Computed values

Task: estimate the rev-vdW-DF2 result for the band of the C-C stretch of CH3 bonded to C (mixed with the N-C stretch of CH3 bonded to N; 2 modes per cell) at the reacting site after the step O-H* + Hf(NEtMe)4 → O-Hf(NEtMe)3* + HNEtMe on α-cristobalite SiO2(101) surface with 4.9 single silanol groups per nm² (in-plane cell area of 1.6 nm²) (remark: the product may have lower forms).
Answer: bond length averaged over the stretching bonds 1.526 Å

Task: estimate the r2SCAN-D4//PBE0-D3(BJ) result for the gas-phase reaction Te(NEtMe)2 + NH3 → Te(NH2)(NEtMe) + HNEtMe (remark: not checked against measurements; the barrier from the reactants' complex may be much higher).
Answer: ΔH‡ (298 K), one step, relative to separated reactants 54.3 kJ/mol

Q: What does rev-vdW-DF2 give for the CHCHCHCHCHCC adsorbate on Mo(110)?
A: The minimum adsorbate–surface C–Mo distance is 2.06 Å and the longest C–C bond in the adsorbed species is 1.48 Å.

Task: estimate the HSE result for a complex of hydrogen in an interstitial position and hydrogen in an interstitial position in cubic InP in F-43m (ground-state configuration in each charge state).
Answer: relaxation volume in charge state 0 5.5 Å3, lowest (most negative or least positive) strain derivative of the formation energy among defect orientations, (001) biaxial tension, q = 0 -34 meV/%, biaxial strain coefficient of the defect formation energy ((001) plane, tensile positive), highest value over all orientations, charge state 0 -16 meV/%, strain sensitivity of the defect formation energy under [110] uniaxial tensile stress, signed minimum over orientations (q = 0) -17 meV/% and dE_f/dε for uniaxial stress ∥ [110] (ε > 0 in tension, q = 0, max. over orientations) -8 meV/%

Q: What does CCSD(T)//ωB97X-D3(BJ) give for the gas-phase addition MoO2Br2 + N2H4 → MoO(NH2NH)(OH)Br2 (remark: not checked against measurements; its basis overbinds saddles with such heavy atoms, so the barrier is probably too low)?
A: The ΔH‡(298 K) relative to separated reactants on the singlet surface is 60.1 kJ/mol.

Q: What does harmonic transition-state theory on rev-vdW-DF2 give for the dissociation of SiI2N(C(CH3)(NCH(CH3)2))(CH(CH3)2)* into iPr-amd* and SiI2* on Si-terminated NiSi2(111) (iPr-amd: N,N'-diisopropylacetamidinate) (remark: this method missed its lab check on barriers; a reactant or product has no intact minimum; further bonds break past the saddle)?
A: The log10 of the forward rate constant in s⁻¹ at 200 °C is 6.3, the log10 of the forward rate constant in s⁻¹ at 300 °C is 7.5 and the log10 of the forward rate constant in s⁻¹ at 400 °C is 8.4.

Task: estimate the HSE06 on r2SCAN geometries result for an In atom (bonded to 5 O; 2.62 Å from the defect) at an O vacancy holding two H (charge +2; as one H on metal and a hydroxyl; the missing O was bonded to 3 In; nearest metals In at 2.1 Å, In at 2.5 Å, Zn at 2.8 Å, In at 2.9 Å and Zn at 3.4 Å) in non-crystalline In–Ga–Zn oxide with [In]:[Ga]:[Zn] = 4:2:3 (remark: such values missed their lab check, which had only other elements; a learned potential made the glass).
Answer: ¹¹⁵In C_Q 249 MHz

Q: What does r2SCAN+rVV10//rev-vdW-DF2 give for the splitting of adsorbed CH3 into adsorbed CH2 and one hydrogen adatom on the silicon-terminated (10-11) plane of hexagonal MoSi2 (remark: not checked against measurements)?
A: The surface reaction energy ΔE, each adsorbate in its own cell is -0.11 eV.

Task: estimate the RPBE//rev-vdW-DF2 result for the reaction 1/2 [ScBr3]2(g) + 3 [AlI3]2(g) + 6 H2(g) → Al3Sc(s) + 3 AlBrI2(g) + 12 HI(g) (remark: this method missed its lab check, putting depositions too far uphill).
Answer: electronic contribution to the reaction energy 13.14 eV, reaction Gibbs energy at 200 °C with all gaseous species at partial pressures of 1 bar 8.57 eV, reaction Gibbs energy at 300 °C with all gaseous species at partial pressures of 1 bar 7.73 eV and reaction Gibbs energy at 400 °C with all gaseous species at partial pressures of 1 bar 6.91 eV

Task: estimate the r²SCAN result for AlSb in F-43m.
Answer: Al–Sb distance to the 4 nearest Sb neighbors 2.68 Å and radial force constant kr between Al and each of its 4 nearest Sb neighbours 5.0 eV/Å²

Task: estimate the HSE06-D3(BJ)//r2SCAN+rVV10 result for the ligand transfer F* + TiCl4 → Cl* + TiFCl3, which hands Cl to a top Al atom (originally bonded to 4 F and 2 O) on glassy AlOF (surface area of 1.39 nm² per cell) (remark: not checked against measurements; one site of one small amorphous model; the product has a lower form; the starting site has a lower form).
Answer: reaction energy at infinite separation of both reactants and products 1.14 eV and E_des of the gaseous product 1.79 eV

Task: estimate the HSE result for a complex of substitutional boron on the silicon site and substitutional carbon on the nitrogen site in beta-Si3N4 (ground-state configuration in each charge state) (remark: not checked against measurements).
Answer: ε(0/1−) − Ev 1.70 eV, linear pressure coefficient of ε(0/-1) − E_VBM 17 meV/GPa and pressure dependence of the (0/-1) level depth below EC, d(EC − ET)/dP -4 meV/GPa

Q: What does r²SCAN give for sodium on a lattice site in cubic diamond (C) (ground-state configuration in each charge state) (remark: the spin is unsure)?
A: The diagonal component of the isotropic elastic dipole tensor, P11 = P22 = P33 (charge state +1, EF at VBM, positive for lattice expansion) is 29.9 eV.

Q: What does r²SCAN give for a complex of substitutional carbon on the oxygen site and substitutional gallium on the indium site in bixbyite In2O3 in Ia-3 (In site (6 × O, 2.13–2.23 Å), q = +2)?
A: The q_Bader(In) for one atom 3.4 Å from the defect center is 1.91 e, the mean Bader charge on 2 O atoms at 3.5 Å from the defect centre is -1.28 e, the q_Bader(In) for one atom 3.6 Å from the defect center is 1.90 e, the q_Bader(O) for one atom 3.7 Å from the defect center is -1.27 e, the mean Bader charge on 2 In atoms at 3.8 Å from the defect centre is 1.92 e and the q_Bader(O) for one atom 4.0 Å from the defect center is -1.29 e.

Task: estimate the r2SCAN+rVV10 on rescaled r2SCAN geometries result for boron in an interstitial position in TiAl in P4/mmm (in equilibrium with B2H6 and H2 at 1 bar each, compound phases excluded) (remark: not checked against measurements; run without spin, though r2SCAN would give the crystal moments; beyond the dilute limit, so only a formal value).
Answer: log10 of the equilibrium concentration of dissolved B in atoms per host atom at 100 °C 5.7, log10 of the equilibrium concentration of dissolved B in atoms per host atom at 400 °C 5.2 and log10 of the equilibrium concentration of dissolved B in atoms per host atom at 800 °C 5.2

Q: What does transition-state theory on optB88-vdW//r2SCAN+rVV10 (no better than guessing on published processes) give for the initial uptake of HfCl4 after the inhibitor 2,2,6,6-tetramethyl-3,5-heptanedione (enol) (100 Pa; a full layer wherever it stays) on bare W(110) vs. a-SiO2 (4.1 OH/nm²) (at 10 Pa precursor) (remark: r2SCAN+rVV10 missed its lab check on sticking probabilities; first steps on ideal surfaces, not a film's selectivity; one patch of a glass that a learned potential made; the limits are for a further step that takes 1 s or no time; the slab has a lower form; this approach missed its lab check on selectivity; uptake on SiO2 is rough; uptake on W(110) is rough)?
A: The lower limit of log10 of the uptake-rate ratio W(110)/SiO2 at 250 °C is -7.1, the lower limit of log10 of the uptake-rate ratio W(110)/SiO2 at 350 °C is -8.0, the upper end of the range of log10(rate on W(110) / rate on SiO2) for uptake at 250 °C is -6.0 and the upper end of the range of log10(rate on W(110) / rate on SiO2) for uptake at 350 °C is -5.0.

Q: What does r2SCAN+rVV10 give for a short-circuited Pt(111)/wurtzite Al0.67Sc0.33N(0001)/Pt(111) capacitor (8 cation planes thick, ordered alloy with zigzag chains of the rarer cation, fcc Pt strained to fit the film, abrupt single-domain model, with 1/3 N removed for each outermost cation at its top interface, polarized away from the top interface) (remark: not checked against measurements; includes any change in the interface's reconstruction)?
A: The energy change from the stoichiometric interface (relative to N2 at 0 K, uncorrected) is 1.30 eV per N removed.

Q: What does r²SCAN give for ZrO2 in the polar orthorhombic Pca2_1 phase (biaxially strained (-3%) (111) film, monodomain state, direction 1 the long axis and direction 3 the polar axis, with P measured from fluorite) (remark: not checked against measurements)?
A: The C11 is 430 GPa, the C22 is 406 GPa, the C33 is 376 GPa, the C23 is 134 GPa, the C13 is 137 GPa and the C12 is 183 GPa.

Task: estimate the r2SCAN with semicore states result for an O atom (bonded to 3 In and 1 Zn at 1.92 to 2.28 Å) in non-crystalline In–Ga–Zn oxide with [In]:[Ga]:[Zn] = 2:1:1 (quenched structure 1, no defects) (remark: such values missed their lab check; a learned potential made the glass).
Answer: ¹⁷O QCC (C_Q) 1.77 MHz

Task: estimate the r²SCAN result for O at a vacancy trap on the Ti sublattice of TiSi2 in Cmcm (remark: not checked against measurements).
Answer: log₁₀(N_vac/N_host) for a trapped O fraction of 0.5 at T = 100 °C -14.9, log₁₀(N_vac/N_host) for a trapped O fraction of 0.5 at T = 400 °C -8.7 and log₁₀(N_vac/N_host) for a trapped O fraction of 0.5 at T = 800 °C -5.8

Q: What does RPBE//r2SCAN+rVV10 give for the removal of one surface atom as AlF3(g) on fluorinated α-Al2O3(0001) with 15.3×10¹⁴ bridging F/cm², after adsorbing 5.8×10¹⁴ HF/cm² (surface area of 1.37 nm² per cell) (remark: not checked against measurements; a rebuilt layer, which a real surface needn't reach; an upper bound)?
A: The lowest removal energy found among the sites, with any ligands supplied by the surface is 1.72 eV.

Q: What does r2SCAN-D4/SMD//B3LYP-D4 give for HF-induced splitting of SiF3-OSiH3 (SiO2 model cluster) at its Si–O bond under aqueous conditions (3 extra explicit H2O, [etchant] = 1 M, associative pathway) (remark: this method missed its lab check; the change with temperature is unreliable)?
A: The log10 of the per-bond transition state theory rate in s⁻¹ at 80 °C in 1 M etchant is 7.5.

Q: What does transition-state theory on r2SCAN+rVV10 (no better than guessing on published processes) give for the initial uptake of (1-ethyl-1,4-cyclohexadiene)(ethylbenzene)ruthenium after the inhibitor butanal (100 Pa; a layer with a one-molecule gap in each cell wherever it stays) on bare TiN(100) versus amorphous SiO2 with 4.1 OH per nm² (at 10 Pa precursor) (remark: this method missed its lab check on sticking probabilities; first steps on ideal surfaces, not a film's selectivity; one patch of a glass that a learned potential made; the limits are for a further step that takes 1 s or no time; the reference surface relaxed to a lower form; the slab has a lower form; this approach missed its lab check on selectivity; uptake on SiO2 is rough; uptake on TiN(100) is rough)?
A: The lower limit of log10(uptake rate on TiN(100) / uptake rate on SiO2) at 150 °C is -31.0, the lower limit of log10(uptake rate on TiN(100) / uptake rate on SiO2) at 250 °C is -25.8, the lower limit of log10(uptake rate on TiN(100) / uptake rate on SiO2) at 350 °C is -21.8, the upper-bound log10 uptake-rate ratio TiN(100)/SiO2 at 150 °C is -26.6, the upper-bound log10 uptake-rate ratio TiN(100)/SiO2 at 250 °C is -18.6 and the upper-bound log10 uptake-rate ratio TiN(100)/SiO2 at 350 °C is -14.2.

Q: What does HSE give for a complex of a vacant oxygen site and hydrogen in an interstitial position in A-type La2O3 (ground-state configuration in each charge state) (remark: the supercell may bias an open shell's anisotropy; not checked against measurements)?
A: The linear strain dependence of the formation energy under in-plane biaxial tension on (001), defect charge -3, Fermi level pinned at the valence band edge is -182 meV/% and the ∂E_form/∂ε for [100] uniaxial loading with free lateral relaxation, tensile strain positive, charge -3, Fermi energy at the VBM is -31 meV/%.